Computed values

r2SCAN+U gives ZnNi3B4O10 (P1) a ΔEf of -2.09 eV per atom.